Calculated properties

According to HISS, N on O's site near the interface of amorphous HfO2 on amorphous InGa3Zn2O8 (2.3 Å into the amorphous InGa3Zn2O8 from interface 1) (remark: one site in one model; a metastable level in HSE06; includes a wider rearrangement of the stack; the same calculation in HSE06 missed its lab check) has a defect level (+2/+1) above E_V of a-InGa3Zn2O8 of 2.67 eV.